Simulation summary

Task: estimate the r²SCAN result for TiGe2 in I4/mmm.
Answer: mass per unit volume 6.66 g/cm³, cohesive energy E$_c$ 4.35 eV atom⁻¹ and total density of states (TDOS) at E$_F$ 0.821 per eV per atom
When TiGe2 (TiSi2 type, Fddd) is measured, the density is 6.69 g/cm³ (X-ray).

Task: estimate the r²SCAN result for VRh$_2$CrO$_6$ in #146.
Answer: mass per unit volume 6.59 g/cm³, energy relative to the most stable decomposition products 75 meV/atom and cohesive energy E$_c$ 5.33 eV atom⁻¹

Q: What does GGA-PBE give for PbPd$_2$Tb$_2$ in #127?
A: The mass per unit volume is 10.65 g/cm³, the energy relative to the most stable decomposition products is -39 meV/atom and the total density of states (TDOS) at E$_F$ is 0.58 per eV per atom.

Q: What does r2SCAN+U+rVV10 give for MnCl in #166?
A: The mass per unit volume is 3.47 g/cm³ and the energy relative to the most stable decomposition products is 199 meV/atom.

Task: estimate the r2SCAN+U result for Fe$_3$Zn$_3$O$_8$ in #166.
Answer: mass per unit volume 5.50 g/cm³, energy relative to the most stable decomposition products 76 meV/atom and total density of states (TDOS) at E$_F$ 0.46 per eV per atom

Q: What does r2SCAN+rVV10 give for VFeCuO$_5$ in #15?
A: The mass per unit volume is 4.36 g/cm³, the energy relative to the most stable decomposition products is 60 meV/atom and the cohesive energy E$_c$ is 5.33 eV atom⁻¹.

Q: What does r2SCAN+rVV10 give for LiNbN2 in Cm?
A: The mass per unit volume is 5.13 g/cm³ and the cohesive energy E$_c$ is 5.64 eV atom⁻¹.

Q: What does r²SCAN give for RbScSe$_2$O$_6$ in #186?
A: The mass per unit volume is 3.81 g/cm³, the energy relative to the most stable decomposition products is -55 meV/atom and the cohesive energy E$_c$ is 4.58 eV atom⁻¹.

Task: estimate the r2SCAN+U result for Ni2ScSbO6 in R3.
Answer: mass per unit volume 5.81 g/cm³ and energy relative to the most stable decomposition products -3 meV/atom

Task: estimate the r²SCAN result for Li2PtPb in F-43m.
Answer: mass per unit volume 10.27 g/cm³, energy relative to the most stable decomposition products -30 meV/atom, cohesive energy E$_c$ 3.43 eV atom⁻¹ and total density of states (TDOS) at E$_F$ 0.33 per eV per atom

Task: estimate the r²SCAN result for UO$_2$Cl in #63.
Answer: mass per unit volume 6.35 g/cm³, energy relative to the most stable decomposition products -26 meV/atom and cohesive energy E$_c$ 6.20 eV atom⁻¹

Q: What does r²SCAN give for OsNiY$_2$O$_6$ in #14?
A: The mass per unit volume is 7.67 g/cm³, the energy relative to the most stable decomposition products is 45 meV/atom and the cohesive energy E$_c$ is 6.30 eV atom⁻¹.